First-principles data

Q: What does HSE give for a N atom occupying an O lattice site (N(O)) (site 1 of 6) in TaNbO₅ (C2) (sublattice concentration 1/30)?
A: The unit-cell edge length a is 12.80 Å, the b-axis lattice constant is 4.890 Å, the cell length c is 5.569 Å, the doped-site bond distance d_avg, averaged over the 3 nearest neighbours is 2.130 Å and the relative variation of the volume per atom is 0.738 %.

Q: What does r²SCAN give for Al substituting for Cd (site 6 of 7) in MgCd7SSe7 (P3m1) (1 in 21)?
A: The unit-cell edge length a is 4.307 Å, the cell length c is 27.93 Å, the doped-site bond distance d_avg, averaged over the 4 nearest neighbours is 2.428 Å and the relative variation of the volume per atom is -0.158 %.

Task: estimate the GGA-PBEsol result for a (101̄0)-oriented slab of CrRh₂ (around 12 Å in thickness).
Answer: unit-cell edge length a 2.664 Å, b-axis lattice constant 7.067 Å, average nearest-neighbor distance ⟨d_NN⟩ 2.492 Å and thickness d from the bottommost to the topmost atom 10.38 Å

Q: What does r²SCAN give for a P atom occupying a B lattice site (P(B)) in HfCo₂B₂ (I4/mmm) (sublattice concentration 1/10)?
A: The unit-cell edge length a is 3.458 Å, the cell length c is 8.558 Å, the doped-site bond distance d_avg, averaged over the 5 nearest neighbours is 2.128 Å and the relative variation of the volume per atom is 2.315 %.

Task: estimate the r²SCAN result for an In atom occupying a Co lattice site (In(Co)) in Sr₃CoPtO₆ (R3̄c) (sublattice concentration 1/4).
Answer: unit-cell edge length a 9.593 Å, cell length c 11.38 Å, doped-site bond distance d_avg, averaged over the 6 nearest neighbours 2.210 Å and relative variation of the volume per atom 1.476 %

Q: What does r²SCAN give for a Mg atom occupying a Na lattice site (Mg(Na)) in sodium hexafluorobismuthate (NaBiF₆) (R3̄) (sublattice concentration 1/4)?
A: The unit-cell edge length a is 5.282 Å, the cell length c is 15.02 Å, the doped-site bond distance d_avg, averaged over the 6 nearest neighbours is 2.016 Å and the relative variation of the volume per atom is -3.286 %.

Task: estimate the r²SCAN result for Pd₅Al₆ (C2/m).
Answer: unit-cell edge length a 7.449 Å, b-axis lattice constant 12.66 Å and cell length c 4.245 Å

Q: What does r2SCAN+D3(BJ) give for a Ga atom occupying a Sn lattice site (Ga(Sn)) in TaSn₂S₄Se₂ (P3̄m1) (sublattice concentration 1/8)?
A: The unit-cell edge length a is 3.592 Å, the cell length c is 18.10 Å, the doped-site bond distance d_avg, averaged over the 6 nearest neighbours is 2.532 Å and the relative variation of the volume per atom is -1.596 %.

Q: What does r²SCAN give for a Ge atom occupying an Al lattice site (Ge(Al)) in ordered AlP₀.₇₅As₀.₂₅ (I4̄2m) (sublattice concentration 1/16)?
A: The unit-cell edge length a is 5.538 Å, the cell length c is 11.00 Å, the doped-site bond distance d_avg, averaged over the 4 nearest neighbours is 2.437 Å and the relative variation of the volume per atom is 0.168 %.

Task: estimate the r²SCAN result for As substituting for Sb (next to 3 Ca, 1 Hf and 2 Zr) in Ca2HfZrSb4 (P2/m) (1 in 16).
Answer: unit-cell edge length a 7.275 Å, b-axis lattice constant 4.202 Å, cell length c 7.672 Å, doped-site bond distance d_avg, averaged over the 6 nearest neighbours 2.932 Å and relative variation of the volume per atom -1.201 %

Task: estimate the r²SCAN result for Pt substituting for Cu (site 1 of 3) in PdCu5 (Cmmm) (1 in 30).
Answer: unit-cell edge length a 3.714 Å, b-axis lattice constant 10.61 Å, cell length c 3.711 Å, doped-site bond distance d_avg, averaged over the 12 nearest neighbours 2.639 Å and relative variation of the volume per atom 1.019 %

Task: estimate the r²SCAN result for Mn₂Fe₃PtNi₂ (Pm).
Answer: unit-cell edge length a 4.432 Å, b-axis lattice constant 2.722 Å and cell length c 8.775 Å

Q: What does HSE give for ordered PbSe₀.₄Te₀.₆ (I4/mmm)?
A: The unit-cell edge length a is 4.524 Å, the cell length c is 31.85 Å, the density is 8.031 g/cm³, the average nearest-neighbor distance ⟨d_NN⟩ is 3.115 Å and the shortest interatomic contact is 3.035 Å.

Task: estimate the r²SCAN result for a Bi atom occupying a P lattice site (Bi(P)) in K₂AuP (Cmcm) (sublattice concentration 1/8).
Answer: unit-cell edge length a 9.892 Å, b-axis lattice constant 7.407 Å, cell length c 6.372 Å, doped-site bond distance d_avg, averaged over the 2 nearest neighbours 2.731 Å and relative variation of the volume per atom 4.021 %

Q: What does r²SCAN give for an Au atom occupying a Pt lattice site (Au(Pt)) in platinum pernitride (PtN₂) (Pa3̄) (sublattice concentration 1/8)?
A: The unit-cell edge length a is 4.860 Å.

Q: What does r²SCAN give for a P atom occupying a Se lattice site (P(Se)) in Y₄CuSeS₂ (P2/m) (sublattice concentration 1/4)?
A: The unit-cell edge length a is 6.920 Å, the b-axis lattice constant is 3.919 Å, the cell length c is 6.957 Å, the doped-site bond distance d_avg, averaged over the 6 nearest neighbours is 2.789 Å and the relative variation of the volume per atom is -0.372 %.